| Crystal | Symmetry | Method | Result |
|---|---|---|---|
| Ag2PdF8 | P21/c | r²SCAN | net magnetic moment 0.2 μB per atom |
| La3YIn | Cmcm | r²SCAN | permittivity at 633 nm (ε1) -11; permittivity at 633 nm (ε2) 24 |
| BaPtIn3 | I4mm | r²SCAN | electrons per atom (filled shells, In 5p) 2.2; band centre from the Fermi level (filled shells, In 5p) -2.68 eV |
| Sc6Cu2Ge | Immm | r²SCAN | formation energy -0.3 eV per atom |
| Sr3SnBi4 | Pmn21 | r²SCAN+rVV10 | states at the Fermi level 0.53 per eV per atom |
| Ag7ZnAl4 | C2/m | r²SCAN | density 7.93 g/cm³ |
| Ba2ZnP2 | Cmc21 | r²SCAN+rVV10 | nearest neighbours (Zn–P) 2.39 Å; nearest neighbours (Ba–P) 3.20 Å |
| ScNi4Ge2 | P42/mnm | r²SCAN | electrons per atom (filled shells, Sc 3d) 1.9; band centre from the Fermi level (filled shells, Sc 3d) -2.37 eV; electrons per atom (filled shells, Ni 3d) 8.9; band centre from the Fermi level (filled shells, Ni 3d) -2.08 eV; electrons per atom (filled shells, Ge 4s) 1.4; band centre from the Fermi level (filled shells, Ge 4s) -9.74 eV |
| Ca2Ag6Ga3 | P-62m | r²SCAN | absorption of a small sphere in water (400 to 700 nm) 23 μm²/μm³; absorption of a small sphere in water (700 to 1350 nm) 4.6 μm²/μm³ |
| Ba2YGaTe5 | Cmc21 | r²SCAN+rVV10 | bulk over shear modulus 1.91; longitudinal sound speed 3.15 km/s; transverse sound speed 1.75 km/s; mean sound speed 1.95 km/s; Debye temperature 177 K; minimum lattice thermal conductivity 0.34 W/(m K) |
| CsAg3ZrSe4 | P-43m | r²SCAN+rVV10 | electron density of states mass 0.30 m_e; effective density of conduction states at 300 K 4.1e+18 per cm³; distance to the next conduction band 1.30 eV; hole mass 0.92 m_e; hole density of states mass 2.3 m_e; effective density of valence states at 300 K 8.7e+19 per cm³ |
| In2GeS | I-42d | HSE | theoretical least direct gap 0.69 eV; theoretical band gap with spin-orbit coupling 0.67 eV |
| TlNbO4 | P2/c | r²SCAN | electron density of states mass 1.7 m_e; effective density of conduction states at 300 K 5.4e+19 per cm³; distance to the next conduction band 0.18 eV; hole mass 2.0 m_e; hole density of states mass 8.0 m_e; effective density of valence states at 300 K 5.7e+20 per cm³ |
| Ba5RhPd | C2/c | r²SCAN | formation energy -0.2 eV per atom |
| La2Rh3IrAs4 | P-4m2 | r²SCAN | net magnetic moment 0.0 μB per atom |
| K2VBr2F4 | Fmmm | r²SCAN+U | volume 22 Å³ per atom |
| YMg2Pd4In | R-3m | r²SCAN | interband ε2 (0.5 eV) 47; interband ε2 (0.75 eV) 36; interband ε2 (1 eV) 27; interband ε2 (1.25 eV) 18; interband ε2 (1.5 eV) 20; interband ε2 (2 eV) 12 |
| Y5Sn4 | P63/mcm | r²SCAN | states at Fermi level with spin-orbit coupling 0.55 per eV per atom |
| V2WCr2 | Cmcm | r²SCAN | states at the Fermi level per eV per atom of its element (V 3d) 0.79; states at the Fermi level per eV per atom of its element (W 5d) 0.35; states at the Fermi level per eV per atom of its element (Cr 3d) 0.59 |
| CaZn3F8 | Cm | r²SCAN | gap slope with pressure 17.1 meV/GPa; theoretical gap slope with log volume -1.35 eV; theoretical least direct gap slope with log volume -2.18 eV; hydrostatic bulk modulus 79.1 GPa |
| Hf3Cu4Sn4 | I-42m | r²SCAN | resistivity times mean free path along worst axis 820 ×10⁻¹⁶ Ω m² |
| Na4HgF7 | Cm | r²SCAN | states at Fermi level with spin-orbit coupling 0.54 per eV per atom |
| CaScPt2Ga2 | P-3m1 | r²SCAN | electrons per atom (filled shells, Ga 4p) 2.5; band centre from the Fermi level (filled shells, Ga 4p) -2.75 eV |
| CrAl4 | I4/m | r²SCAN | shear modulus 49.8 GPa; Young's modulus 127 GPa; Poisson ratio 0.27; density 3.53 g/cm³; hydrostatic bulk modulus 92.4 GPa; universal anisotropy index 0.88 |